Calculated properties

When CrB-type NbB is calculated with PET-OMat-S (machine-learned potential), the lowest optical phonon frequency at Γ (imaginary shown as negative) is 216.3 1/cm.
When trigonal Cu2ThSb2 (P-3m1) is calculated with PBEsol, the lowest optical phonon frequency at Γ (imaginary shown as negative) is 33.79 1/cm.
When tetragonal AgCuZn2 (P4/mmm) is calculated with PBEsol, the lowest optical phonon frequency at Γ (imaginary shown as negative) is 106.7 1/cm.
We ran PET-OMAD-S (machine-learned potential) on SnHg2Cd2S5 (Imm2) and found that its lowest optical phonon frequency at Γ (imaginary shown as negative) is -44.13 1/cm.
We ran r2SCAN on In2Al5As4Bi3 (R3m) and found that its lowest optical phonon frequency at Γ (imaginary shown as negative) is 18.22 1/cm.
We ran r2SCAN+D3(BJ) on Ba2Cd2O2SeTe (P3m1) (on the lattice of Ba2Zn2O2SeTe) and found that its lowest optical phonon frequency at Γ (imaginary shown as negative) is 46.46 1/cm, its ⟨ε_∞⟩ is 5.361 and its zero-frequency electronic refractive index (directional average) is 2.315.
When tetragonal MgPt2Al (P4/mmm) is calculated with LDA, the lowest optical phonon frequency at Γ (imaginary shown as negative) is 87.83 1/cm.
When orthorhombic GeClI (Pnma) is calculated with r2SCAN+rVV10, the lowest optical phonon frequency at Γ (imaginary shown as negative) is 28.94 1/cm.
When orthorhombic MgHg4SeTe4 (Imm2) is calculated with PET-OMAD-S (machine-learned potential), the lowest optical phonon frequency at Γ (imaginary shown as negative) is 11.31 1/cm.
When rhombohedral PbLaZnNbO6 (R3) is calculated with HSE06, the lowest optical phonon frequency at Γ (imaginary shown as negative) is 83.01 1/cm.
We ran PBEsol on tetragonal Ti2Pt2Cu2InAl (P-4m2) and found that its lowest optical phonon frequency at Γ (imaginary shown as negative) is 27.82 1/cm.
We ran r2SCAN on tetragonal GaBAs2 (P-4m2) and found that its lowest optical phonon frequency at Γ (imaginary shown as negative) is 123.3 1/cm, its isotropic average of the lattice thermal conductivity tensor at 300 K is 57.49 W/(m K), its lattice thermal conductivity κ_⊥ (normal to c) at 300 K is 61.58 W/(m K) and its directionally averaged lattice thermal conductivity at 300 K without isotope scattering is 60.98 W/(m K).